DFT results

ZnGa2S4 (Fd-3m); r2SCAN meta-GGA; harmonic average of the effective mass of holes over crystal directions 0.693 m0
monoclinic La₅V₂O₁₂ (C2/m), FM state; DFT (PBEsol); harmonic average of the effective mass of holes over crystal directions 2.653 m0; maximum spin magnetic moment on a single atom 0.376 μ_B
C8H6Br4 (P-1); DFT-LDA; harmonic average of the effective mass of holes over crystal directions 2.132 m0
PbZnSSe (R3m), at 0.5 GPa; rev-vdW-DF2; harmonic average of the effective mass of holes over crystal directions 0.398 m0
SiGe (P-6m2), +0.75% biaxial strain in the (10-10) plane; r2SCAN meta-GGA; harmonic average of the effective mass of holes over crystal directions 0.187 m0; strain energy per atom 1.361 meV per atom; mean in-plane normal stress in the tension-positive convention 1.467 GPa
cubic Rb₂SiH₆ (Fm-3m), biaxially strained by -2% in the (111) plane; vdW-DF2; harmonic average of the effective mass of holes over crystal directions 1.462 m0
orthorhombic Mg₂Pb₃S₃Se₂ (Imm2), P = 2 GPa; DFT (PBEsol); harmonic average of the effective mass of holes over crystal directions 0.232 m0
trigonal In₂TiF₆ (P-3m1); r2SCAN meta-GGA; harmonic average of the effective mass of holes over crystal directions 1.857 m0
KCdCl2Br (P4/mmm); DFT (PBEsol) (remark: doubtful); harmonic average of the effective mass of holes over crystal directions 0.505 m0
orthorhombic N₂O (Pnma), P = 2 GPa; rev-vdW-DF2 (remark: doubtful); harmonic average of the effective mass of holes over crystal directions 3.245 m0
orthorhombic CaTaNO₂ (Imma); DFT (PBEsol); harmonic average of the effective mass of holes over crystal directions 0.260 m0
trigonal HgO (P3₂21), uniaxial strain ∥ [11-20]: +2%, transverse dimensions constant; r²SCAN+D3(BJ) (remark: doubtful); harmonic average of the effective mass of holes over crystal directions 1.586 m0